DFT results

Compound & Case & Method & Result \\
\hline
β-Si3N4(0001) functionalized with 6.0 NH2 and 6.0 NH per square nanometer & reaction N-SiHCl2* + N → N-SiCl2* + NH (hydrogen abstraction by a radical; following N-H* + SiHCl3 → N-SiHCl2* + HCl; the grafted Si is bonded to one NH of the surface), in-plane supercell area of 1.50 nm² & r2SCAN+rVV10 & saddle-point distance R(N···H) of the bond formed in the reaction 1.30 Å; TS bond length of the scissile Si-H bond 1.73 Å; lower limit of the transition-state imaginary vibrational frequency 1255 1/cm \\
H-covered diamond (110) surface & reaction NH2(g) + H* → NH3(g) (abstraction by a radical) at a surface C atom, A = 1.07 nm² per surface cell & r2SCAN+rVV10 & TS distance between the N and H atoms that become bonded 1.43 Å; d(C–H) at the TS (bond cleaved) 1.24 Å; lower limit of the transition-state imaginary frequency 1031 1/cm \\